Calculated properties

r2SCAN predicts that PtLa8Ge5 in I-4 has a magnetization M of 0.00 μB/atom. r2SCAN gives Ca3AsCl3 in Pm-3m a magnetization M of 0.00 μB/atom.